Compound	Symmetry	System	Theory	Remark	Result
amorphous Ga-Zn oxide (Ga:Zn = 1:5)	-	O atom (bonded to 4 Zn; 3.14 Å from the defect) at an O vacancy (charge 0; the missing O was bonded to 1 Ga and 3 Zn; nearest metals Ga at 1.5 Å, Zn at 1.6 Å, Zn at 2.7 Å, Zn at 2.8 Å and Zn at 3.1 Å)	HSE06 on r2SCAN geometries	such values missed their lab check; a learned potential made the glass	electric quadrupole coupling constant C_Q of the O-17 nucleus -1.60 MHz
CoSi2	No. 225	fluorite-type structure, in shear on (110) along [001], other stresses relaxed	r2SCAN meta-GGA	past the first instability in r2SCAN	strain perpendicular to the slip plane at a shear strain of 14% 2.7 %
GaAs	-	boron–magnesium defect pair (B(Ga)–Mg(Ga)), charge -1, Cs symmetry	r2SCAN meta-GGA	-	⟨d(B–As)⟩ (defect B, 4 neighbors, 64-site cell, 1 k-point) 2.169 angstrom; ⟨d(Mg–As)⟩ (defect Mg, 4 neighbors, 64-site cell, 1 k-point) 2.545 angstrom; total spin magnetic moment 0 μ_B
inward diffusion of N at the stepped Mo(321) surface	-	the most weakly bound atom of an adsorbed layer of 5.4 N atoms/nm² (3 per cell), with the others left on the surface, from its most stable site up to 2.15 Å deep to that 2.15 to 4.3 Å deep	RPBE on rescaled rev-vdW-DF2 geometries	not checked against measurements	zero-point-exclusive overall barrier height 1.56 eV
monoclinic ZrO2	P21/c	Pd on Zr's site, net spin 1 μB at charge -1 and 0 μB at charge -2, in a metastable form at charge -1	HSE06 hybrid DFT	the carrier changes its orbital on the way; from an extrapolated curve; such barriers missed their lab check, and real ones can be far lower	classical thermal barrier for electron capture from the 1D configuration-coordinate model, starting charge state -1 0.67 eV
amorphous In-Ga-Zn oxide (In:Ga:Zn = 4:1:1)	-	O atom (bonded to 2 In and 1 Ga; 3.15 Å from the defect) at an O vacancy holding one H (charge +1; as H on metal; the missing O was bonded to 3 In; nearest metals In at 2.1 Å, In at 2.2 Å, In at 2.9 Å, In at 3.7 Å and In at 3.7 Å)	HSE06 on r2SCAN geometries	such values missed their lab check; a learned potential made the glass	electric quadrupole coupling constant C_Q of the O-17 nucleus 4.29 MHz
Ru	P63/mmc	cleavage through a sheet of Hf on Ru sites in the (0001) plane, 3.95 Hf per nm² or 1 per 4 primitive cells of the plane, neutral cell, cut between atomic planes 2.13 Å apart	PBEsol on rescaled r2SCAN geometries	not checked against measurements	change in the work of rigid separation from the pure host value, per hafnium atom -0.61 eV; σ_max of the rigid traction–separation curve (estimated at the r²SCAN peak position) 38.6 GPa; relative change in cohesive strength vs. the pure crystal (estimated at the r2SCAN peak-stress separation) -8.4 %
elementary step *HCHO → *CH2 + *O on Ir(111) in the presence of 1.9 adsorbed MeCp per nm²	-	1.61 nm² cell	harmonic transition-state theory on rev-vdW-DF2	this method missed its lab check on clean surfaces' barriers	log10(kf/s⁻¹) at 200 °C 2.9; log10(kf/s⁻¹) at 300 °C 4.7; log10(kf/s⁻¹) at 400 °C 6.0
ZrAl3	No. 139	C atoms dispersed at random in the lattice interstices, D023 structure, 5.8 per 100 lattice sites	r2SCAN on PBEsol geometries	-	approximate Zr share of the projected DOS at the Fermi level 70 %; approximate Al share of the projected DOS at the Fermi level 23 %; approximate C share of the projected DOS at the Fermi level 7 %
dimer-reconstructed (100) face of Si0.5Ge0.5 with OH bound to each dimer's silicon atom and H to its germanium partner, alternating sides along the row	-	etch step (*GeH)(*Si)2Si(OH) + H2O(g) + H2O(g) → (*Si)2Si(OH)2 + *GeH2 + H2O(g) (H2O breaking the Si-Ge dimer bond, with a second H2O as the proton's relay), at the Si that starts bonded to O at 1.66, Si at 2.35, Si at 2.36 and Ge at 2.47 Å, whose 2.47 Å bond breaks, 1.22 nm² cell	r2SCAN+rVV10	one random arrangement of the alloy	d(Si–O) of the new bond in the product 1.65 angstrom; d(Ge–H) of the new bond in the product 1.53 angstrom
Cu	No. 225	complex of two manganese atoms replacing two copper atoms, 108-site supercell, 4.39 Å apart, on lattice sites 4.37 Å apart, sharing 2 host neighbours, parallel moments	r2SCAN meta-GGA	this method missed its lab check on indium's pairs in Cu and Ag	binding energy (positive for attraction) 0.018 eV
beta-Si3N4	No. 176	phosphorus–phosphorus defect pair (P(Si)–P(Si)), net spin 1 μB at charge +1 and 0 μB at charge 0, in a metastable form at charge +1	HISS	it has rearranged away from the named sites; one charge is never the lowest (negative U); such barriers missed their lab check, and real ones can be far lower	electron capture barrier from Marcus theory (initial charge state +1) 1.32 eV; hole capture barrier from Marcus theory (initial charge state 0) 0.10 eV
Ga-Zn-O in the amorphous phase (Ga:Zn at. ratio 1:1)	-	O atom (bonded to 1 Ga and 2 Zn; to 1 Ga and 3 Zn without the defect; 2.58 Å from the defect) at an O vacancy (charge 0; the missing O was bonded to 4 Zn; nearest metals Zn at 1.8 Å, Zn at 1.8 Å, Zn at 1.9 Å, Zn at 3.0 Å and Ga at 3.3 Å)	r2SCAN meta-GGA	such values missed their lab check; a learned potential made the glass	electric quadrupole coupling constant C_Q of the O-17 nucleus 4.71 MHz; electric field gradient asymmetry parameter 0.73
etch reaction in which HF in water breaks the Zn-O bond of Zn(OH)(H2O)2-OSn(OH)3 (a cluster mimicking IGZO, ITO or another oxide of In, Ga, Zn or Sn)	-	3 further explicit waters, etchant at 1 mol/L, a path on which the metal first binds the new group	ωB97M-V/SMD//B3LYP-D4	this method missed its lab check; includes the metal's uptake of water; the metal may hold too few waters; forms with a further bridge, which can be much lower, were left out	Gibbs energy change ΔG for forming the prereaction complex from the separated reactants at 25 °C -112.4 kJ mol⁻¹; Gibbs free energy change at 25 °C from the separated reactants to transition state 1 (Zn-F bond-forming step) -99.5 kJ mol⁻¹; intermediate free energy referenced to the free reactants (bond not yet broken, entering group other than water bonded to the metal, 25 °C) -121.9 kJ mol⁻¹; Gibbs free energy change ΔG on going from the separated reactants to the second TS (Zn–O scission) at 25 °C -80.0 kJ mol⁻¹; relative Gibbs energy of the post-reaction complex (25 °C, separated reactants as zero) -98.6 kJ mol⁻¹
AlN	-	hafnium–sulfur defect pair (Hf(Al)–S(N)), in its lowest form at each charge	DD-r2SCAN	not checked against measurements	relaxation volume ΔV_rel of the 0 charge state 21.2 Å³; rate of change of formation energy with (001) in-plane biaxial tensile strain at charge 0 -457 meV/%; strain derivative of the defect formation energy under uniaxial tension along [100], charge state 0 -163 meV/%
amorphous oxide with a metal composition of In:Ga:Zn = 2:3:1	-	metal atom (of those within 4 Å) whose 1s level changes most at interstitial H (charge +1)	r2SCAN meta-GGA	such values missed their lab check; a learned potential made the glass; some sites include a lasting rearrangement of the glass	average magnitude of C_Q(⁷¹Ga) over 20 such Ga sites 17.8 MHz; smallest magnitude of the ⁷¹Ga quadrupole coupling constant C_Q over 20 sites where the metal is Ga 4.8 MHz; absolute ⁷¹Ga C_Q (highest of 20 sites where that metal is Ga) 34.9 MHz; SD (1σ) of absolute ⁷¹Ga C_Q values (20 Ga sites) 6.8 MHz; average magnitude of ⁷¹Ga C_Q in GaO_4 environments (16 sites) 19.3 MHz; average magnitude of ⁷¹Ga C_Q in GaO_5 environments (3 sites) 9.5 MHz